Calculated properties

When TlMnPdCl6 (space group P1) is calculated with r2SCAN+U+rVV10, the local magnetic moment on Mn is 3.71 Bohr magnetons.